DFT results

tetragonal Ni2CuZn (space group I-4m2) was studied in r²SCAN, where its shear modulus equals 65 GPa and its Young's modulus equals 175 GPa.
tetragonal NaAl2PS6 (space group I4/mcm) was studied in r²SCAN, where its shear modulus equals 11 GPa and its Young's modulus equals 29 GPa.
Within r²SCAN+rVV10, orthorhombic TlAgS (space group Pnma) is found to have a shear modulus of 15 GPa and a Young's modulus of 40 GPa.
Within r²SCAN+U, murdochite-type Ni6MnO8 is found to have a shear modulus of 96 GPa and a Young's modulus of 245 GPa.
cubic ScMgNi4 (space group F-43m) was studied in r²SCAN, where its shear modulus equals 73 GPa and its Young's modulus equals 189 GPa.
trigonal NaLi2Sc3F12 (space group P3) was studied in r²SCAN, where its shear modulus equals 47 GPa and its Young's modulus equals 122 GPa.
Within PBE, orthorhombic TiCuGe (space group Pnma) is found to have a shear modulus of 58 GPa and a Young's modulus of 153 GPa.
marcasite-type FeP2 (space group Pnnm) was studied in PBE, where its shear modulus equals 155 GPa and its Young's modulus equals 362 GPa.
Within PBE, EuIr2B2 (space group Fddd) is found to have a shear modulus of 62.2 GPa and a Young's modulus of 167 GPa.
tetragonal HoTa4C5 (space group I4/m) was studied in PBE, where its shear modulus equals 196 GPa and its Young's modulus equals 477 GPa.
Within PBE, B20 MnSi (space group P213) is found to have a shear modulus of 143 GPa and a Young's modulus of 349 GPa.
Within r²SCAN+rVV10, orthorhombic YAcF6 (space group Pmn21) is found to have a shear modulus of 44 GPa and a Young's modulus of 114 GPa.
Within r²SCAN, LiMgAlF6 (space group P-31c) is found to have a shear modulus of 67.2 GPa and a Young's modulus of 165 GPa.
Within r²SCAN, NaTi2O2 (space group R-3m) is found to have a shear modulus of 99 GPa and a Young's modulus of 239 GPa.
NiAs-type RhTe was studied in PBE, where its shear modulus equals 34.8 GPa and its Young's modulus equals 95 GPa.
Ir3Sn (space group Pm-3m) was studied in PBE, where its shear modulus equals 103 GPa and its Young's modulus equals 273 GPa.
Within r²SCAN, Li2BeSiO4 (space group Pmn21) is found to have a shear modulus of 65.8 GPa and a Young's modulus of 167 GPa.
Within r²SCAN+rVV10, triclinic B3O3S (space group P-1) is found to have a shear modulus of 23 GPa and a Young's modulus of 58 GPa.
trigonal Lu2Ti2BS3 (space group P-3m1) was studied in PBE, where its shear modulus equals 80.6 GPa and its Young's modulus equals 196 GPa.
trigonal NdNbB2S (space group P3m1) was studied in PBE, where its shear modulus equals 106 GPa and its Young's modulus equals 259 GPa.
RbBiCo2O6 (space group C2/m) was studied in r²SCAN+rVV10, where its shear modulus equals 31 GPa and its Young's modulus equals 80 GPa.
Within r²SCAN+rVV10, tetragonal ThAsSe (space group P4/nmm) is found to have a shear modulus of 46 GPa and a Young's modulus of 119 GPa.
orthorhombic NaCuO2 (space group Cmcm) was studied in r²SCAN+rVV10, where its shear modulus equals 27.6 GPa and its Young's modulus equals 71.8 GPa.
Within r²SCAN, EuRh2As2 (space group I4/mmm) is found to have a shear modulus of 30 GPa and a Young's modulus of 79 GPa.
hexagonal LiAlB4 (space group P6/mmm) was studied in r²SCAN, where its shear modulus equals 114 GPa and its Young's modulus equals 267 GPa.
tetragonal VReTcP (space group I-4) was studied in r²SCAN, where its shear modulus equals 110 GPa and its Young's modulus equals 293 GPa.
orthorhombic ScRu2Si2 (space group Pbcm) was studied in r²SCAN, where its shear modulus equals 103 GPa and its Young's modulus equals 264 GPa.
Within r²SCAN+rVV10, orthorhombic BaCu2Te2 (space group Pnma) is found to have a shear modulus of 25 GPa and a Young's modulus of 66 GPa.
Within r²SCAN, monoclinic WRh6Pt2Zn (space group C2/m) is found to have a shear modulus of 114 GPa and a Young's modulus of 299 GPa.
Within r²SCAN, monoclinic PaP2 (space group C2/m) is found to have a shear modulus of 34 GPa and a Young's modulus of 93 GPa.
Within r²SCAN, tetragonal Ta4CoBe (space group P4/mcc) is found to have a shear modulus of 97 GPa and a Young's modulus of 252 GPa.
Within r²SCAN, rhombohedral ReSbO6 (space group R-3) is found to have a shear modulus of 93 GPa and a Young's modulus of 195 GPa.